Simulation summary

[optB88-vdW//PBE0-D3(BJ)] the gas-phase reaction HMe-amd → CH3NC(CH3)NCH2 + H2, HMe-amd: N,N'-dimethylacetamidine (remark: not checked against measurements): enthalpy of reaction at 298 K = 118.1 kJ mol⁻¹
[ωB97M-V//ωB97X-D3(BJ)] gas-phase reaction Ru(chd)(CO)2 + B(OH)(OSiH3)2 → RuH(OB(OSiH3)2)(chd)(CO)2, second reactant: a molecular model of boron's hydroxyl; surface modeled: silica; chd: 1,3-cyclohexadiene (remark: not checked against measurements; a species has a lower, rearranged form; the path may end in a higher isomer of the product): ΔH_rxn at 298 K = -37.7 kJ mol⁻¹, ΔG_rxn (100 °C, 1 bar) = 38.8 kJ mol⁻¹, ΔG_rxn (200 °C, 1 bar) = 59.9 kJ mol⁻¹, ΔG_rxn (300 °C, 1 bar) = 81.0 kJ mol⁻¹, ΔG_rxn (400 °C, 1 bar) = 102.0 kJ mol⁻¹
[ωB97M(2)//PBE0-D3(BJ)] the gas-phase reaction Al(CH3CH(CH2)CH3)2(dmap) → Al(CH3CH(CH2)CH3)(dmap) + CH3CH(CH2)CH3, dmap: 1-dimethylamino-2-propoxide (remark: not checked against measurements): enthalpy of reaction at 298 K = 352.6 kJ mol⁻¹
[PBE0-D3(BJ)//ωB97X-D3(BJ)] addition RuO4(g) + CH3OH(g) → RuO2(OHCH2O)(OH)(g) (remark: not checked against measurements): ΔH_rxn at 298 K = -206.5 kJ mol⁻¹